Simulation summary

| Compound | Space group | Functional | Remark | ΔH_mix relative to BiSbTe3 (C2/m) and BiSbSe3 (C2/m) [meV atom⁻¹] |
|---|---|---|---|---|
| Bi4Sb4Te11Se | Pm | r2SCAN+D3(BJ) | doubtful: it includes the strain energy of another functional's geometry | 8.062 |